First-principles data

an O vacancy near the interface of amorphous HfO2 on amorphous In2O3, 6.5 Å into the amorphous In2O3 from interface 1 by HSE06 hybrid DFT (remark: one site in one model; shallow levels aren't counted; a lower structure may be missing) → charge state stable throughout the band gap of amorphous In2O3 2 e